First-principles data

At the MS1 level, CaPtAl(101̄0) surface (P6̄2m, No. 189) (17.8 Å film) (remark: doubtful) shows a density of states N(E) averaged over approximately EF ± 0.2 eV of 0.432 states/eV per atom. According to TASK, wurtz-stannite Li₂CdGeS₄(110) surface (10.2 Å film) has an ionization potential (IP) of 6.1 eV. According to HSE06 hybrid DFT, a neutral Al-on-Ga antisite (next to 4 As) in Ga2Al3As3Sb2 (Imm2) (30-atom cell) has a calculated largest gap near EF of 1.475 eV and a calculated energy gap between occupied and unoccupied states of 1.475 eV. According to HSE06 hybrid DFT, Ti₃InAl₂ (P4/mmm, No. 123) has a calculated E_gap of 0.0 eV. At the r2SCAN-L level, a neutral Al vacancy (next to 6 Al, 2 Pt, 4 Rh and 2 Ru) in RuRhPtAl3 (Amm2) (24-atom cell, from the pure elements) (remark: doubtful: it includes the strain energy of another functional's geometry) shows a defect formation enthalpy ΔHf of 2.4 eV. At the HISS level, Ti₂HgBr₄(010) surface (C2/m, No. 12) (3.4 Å film) (remark: doubtful: it includes the strain energy of another functional's geometry) shows a surface energy σ of 0.2 J m-2. According to PET-OMat-S+D3(BJ) (machine-learned potential), ordered In₀.₇₅Ga₀.₂₅Se (P3m1, No. 156) has a stiffness matrix element C44 of 9.37 GPa and a νH of 0.265. At the HSE12s level, As at the N position in Ti₃GeN₂ (P6₃/mmc, No. 194) (1 in 16) shows a density of states N(E) averaged over approximately EF ± 0.4 eV of 0.378 states/eV per atom. At the HSE06 hybrid DFT level, C at the B position in ZrCo₂BSi (I4mm, No. 107) (1 in 5) (remark: doubtful: the average over energy may be far from the value at the Fermi level itself, and can even change the other way) shows a density of states N(E) averaged over approximately EF ± 0.4 eV of 0.285 states/eV per atom. At the r2SCAN+SOC level, S substituting for N (next to 3 Mo and 2 Zr) in ZrMoN2 (P-6m2) (1 in 16) shows a density of states N(E) averaged over approximately EF ± 0.4 eV of 0.433 states/eV per atom. According to PET-OMat-S (machine-learned potential), a neutral H interstitial in Mn3FeNi12 (Cmmm) (32-atom cell, from the pure elements) has a defect formation enthalpy ΔHf of 0.1 eV. According to DFT (PBEsol), CaPtGe(001) surface (P2₁/c, No. 14) (13.9 Å film) has a surface energy σ of 1.4 J m-2. According to r2SCAN+D3(BJ), AuAlS₂ (Ibam, No. 72) has an E_f of -0.9 eV/atom. At the DFT-LDA level, Sr₄Ca₄SiGe₃ (I4mm, No. 107) (remark: doubtful: the gap is so narrow that the bands may be inverted) shows an electron band mass of 0.31 m_0. According to DFT (PBEsol), a neutral H interstitial defect in stannite Cu₂HgGeTe₄ (32-atom cell) has a calculated energy gap between occupied and unoccupied states of 0.000 eV. According to PBEsol+U, HfO2 (P42/nmc) has a calculated largest gap near EF of 4.637 eV and a calculated energy gap between occupied and unoccupied states of 4.637 eV. When HfO2 (phase not stated) is measured, the band gap is 6.0 eV (gate dielectric). According to r2SCAN meta-GGA, Rh substituting for W (6-fold site) in La2W2O9 (P-1) (1 in 4) has a net spin magnetic moment per cell of 3 μ_B and a largest on-site spin moment of 1.174 μ_B. At the vdW-DF3-opt1 level, a neutral La monovacancy in La₂Ir₃Ga (R3̄m, No. 166) (24-atom cell) shows a density of states N(E) averaged over approximately EF ± 0.4 eV of 0.567 states/eV per atom. According to PBEsol+DMFT, MnFeAs(101̄0) surface (P6̄2m, No. 189) (16.1 Å film) has a maximum long-time d-shell magnetic moment in the paramagnetic phase of 3.582 μ_B and a largest instantaneous d-electron local moment of 3.719 μ_B. According to r2SCAN+rVV10, TiCoP(010) surface (Pnma, No. 62) (7.0 Å film) has a surface energy σ of 3.1 J m-2. At the DFT (PBEsol) level, In₂SnMoO₈ (Cmmm, No. 65) shows a wavenumber of the lowest-lying optical phonon at the Brillouin zone centre (negative if imaginary) of -48.77 cm^-1. According to r2SCAN+SOC, Cl substituting for Se (next to 3 Ta) in a sheet of TaMoSe4 (1 in 24) has a WF of 5.2 eV. At the r2SCAN meta-GGA level, Fe2Co3 (R-3m) shows a total magnetic moment per atom of 2.3 μB/atom. At the DFT (PBEsol) level, Ag2Cu4BiAsSe8 (Amm2) shows a mean atomic volume of 23 Å3/atom.